Calculated properties

1. trigonal LiZn2ScS4 in P3m1: HSE06 hybrid DFT theoretical direct gap E_g^dir 3.52 eV
2. monoclinic BaSnMoO6 in C2/m: r2SCAN meta-GGA theoretical direct gap E_g^dir 3.08 eV
3. tetragonal Nb2VO7 in P4/mmm: r²SCAN+U+rVV10 theoretical direct gap E_g^dir 1.11 eV
4. rhombohedral ZnScO2 in R-3m: r2SCAN meta-GGA theoretical direct gap E_g^dir 2.47 eV
5. orthorhombic SrSnO2 in Pbca: r2SCAN meta-GGA theoretical direct gap E_g^dir 2.20 eV
6. rhombohedral MnTcO3 in R32: HSE06 hybrid DFT theoretical direct gap E_g^dir 2.67 eV, D_calc 5.96 g/cm^3, energy above the convex hull of competing phases 39 meV/atom
7. AlPO4 in P1: HSE06 hybrid DFT theoretical direct gap E_g^dir 6.51 eV
8. orthorhombic Be3SiB2 in Pnma: HSE06 hybrid DFT theoretical direct gap E_g^dir 0.22 eV
9. corundum-type Mg4Ta2O9: HSE06 hybrid DFT theoretical direct gap E_g^dir 5.98 eV
10. orthorhombic CoSnNbO6 in P21212: r²SCAN+U+rVV10 theoretical direct gap E_g^dir 2.28 eV
11. TeS2 in C2: HSE06 hybrid DFT theoretical direct gap E_g^dir 2.23 eV
12. trigonal BaGa2TiO6 in P-31m: r2SCAN meta-GGA theoretical direct gap E_g^dir 3.10 eV
13. tetragonal ZnOs2O6 in P42/mnm: HSE06 hybrid DFT theoretical direct gap E_g^dir 1.48 eV
14. triclinic Sc3WO6 in P-1: HSE06 hybrid DFT theoretical direct gap E_g^dir 2.34 eV, D_calc 6.00 g/cm^3, energy above the convex hull of competing phases 171 meV/atom
15. YGeO3 in C2/m: r2SCAN meta-GGA theoretical direct gap E_g^dir 4.55 eV
16. cubic PtSO4 in Im-3m: HSE06 hybrid DFT theoretical direct gap E_g^dir 2.45 eV, theoretical E_g^SOC 2.48 eV
17. tetragonal MgSnSb2 in I-42d: HSE06 hybrid DFT theoretical direct gap E_g^dir 1.02 eV, theoretical E_g^SOC 0.81 eV
18. orthorhombic KLaTc2O6 in Pmn21: HSE06 hybrid DFT theoretical direct gap E_g^dir 2.67 eV, D_calc 6.38 g/cm^3, energy above the convex hull of competing phases 33 meV/atom
19. orthorhombic RbN in Immm: r²SCAN+rVV10 theoretical direct gap E_g^dir 0.77 eV
20. orthorhombic Ca3ZrO5 in Cmc21: r2SCAN meta-GGA theoretical direct gap E_g^dir 3.98 eV
21. LiNbO3-type FeInO3 in R3c: HSE06 hybrid DFT theoretical direct gap E_g^dir 3.77 eV, theoretical E_g^SOC 3.62 eV
22. Bi2Sb2TeSe5 in Pm: HSE06 hybrid DFT theoretical direct gap E_g^dir 0.55 eV
23. rhombohedral BiAlO3 in R3c: HSE06 hybrid DFT theoretical direct gap E_g^dir 4.14 eV
24. rhombohedral MgGaZrN3 in R3m: HSE06 hybrid DFT theoretical direct gap E_g^dir 3.11 eV, theoretical E_g^SOC 2.59 eV